Computed values

Q: What does PBE+D3(BJ) give for SnGe2 (Cm)?
A: The density of states within about 0.4 eV of the Fermi level is 0.093 states/eV per atom.